Simulation summary

At the r²SCAN level, pyrochlore Sn₂Lu₂O₇ shows a shear modulus of elasticity of 105 GPa and a Young's modulus (Y) of 267 GPa. According to r²SCAN, Al₄Ti₆C₇ (P6̄m2) has a ρ_calc of 4.10 g cm⁻³, an energy relative to competing phases of 52 meV atom⁻¹, a cohesive energy (E_coh) of 6.32 eV/atom and a DOS at EF of 0.19 per eV per atom. At the r2SCAN+rVV10 level, PbTl₂TeCl₂ (I4/mmm) shows a ρ_calc of 6.82 g cm⁻³, an energy relative to competing phases of 48 meV atom⁻¹ and a cohesive energy (E_coh) of 3.08 eV/atom. According to r²SCAN, Sn₁₆Pt₁₆S₁₅ (R3) has an E_f of -0.61 eV/atom. According to r2SCAN+rVV10, HgTe₂ (P4̄m2) has an E_f of 0.16 eV/atom. At the r²SCAN level, CsSbO₃ (Fd3̄m) shows a V/N of 16.0 Å³ per atom. According to Boltzmann equation in the hybrid HSE06, CaPtO3 (Cmcm) (temperature: 300) has a HSE06-BTE ⟨κl⟩ at 300 K of 26.69 W/(m K), a κL along the lowest-κL direction (HSE06, 300 K) of 11.57 W/(m K), a κ_lat anisotropy (most conductive over least conductive direction) at T = 300 K in HSE06 of 4, a mode-averaged phonon linewidth normalized by frequency at 300 K with the HSE06 hybrid functional of 0.8 % and a κC/(κP + κC) at 300 K (phonon BTE, HSE06) of 0.72 %. According to Boltzmann equation in PET-MAD, on a structure that the potential relaxed and DFT didn't, Sn₂Ru₄TaY (P4/mmm) (temperature: 300) (remark: without scattering by electrons) has a bb component of the lattice thermal conductivity tensor at 300 K (BTE with MLIP force constants) of 15.43 W/(m K) and a lattice thermal conductivity along the c axis at 300 K (BTE, MLIP) of 10.11 W/(m K). According to r2SCAN+rVV10, B₄O₃N₂ (P1) has a magnetization M of 0.00 μ_B/atom. According to r²SCAN, the Al₄GaCuSe₈ (001) surface (P4̄2m) (remark: may be polar) has a surface energy per unit area of 0.40 J/m2. At the HSE06 level, MgK₄P₁₄ (C2/c) shows a calculated minimum vertical gap between the valence and conduction bands of 2.81 eV. According to r2SCAN+rVV10, the SnCaTe₂ (221) surface (C2/c) has an IP of 4.58 eV. According to HSE06, LiBO2 (I-42d) (temperature: 300, grain: 20) has a κL along the highest-κL direction (BTE, HSE06, 300 K) of 38.21 W/(m K), an average isotopically pure lattice thermal conductivity at 300 K (BTE, HSE06) of 37.45 W/(m K), a Γ_4ph/Γ_total of heat-carrying modes (300 K, BTE, HSE06) of 4.1 %, a κ-weighted median phonon MFP (HSE06, BTE, 300 K) of 74.2 nm, a κL along a at 300 K (HSE06, BTE) of 35.15 W/(m K) and a BTE-calculated LTC along the b axis at 300 K using HSE06 of 35.15 W/(m K). According to r²SCAN, TaTiHf₂Pb₂SrKS₁₂ (Pm) has a magnetization M of 0.00 μ_B/atom. At the HSE06 level, Cu2Ti5Nb4O21 (C2) shows a calculated band-gap energy of 2.18 eV. At the r²SCAN level, LaSrC₄ (I4₁/amd) shows an E_f of -0.22 eV/atom.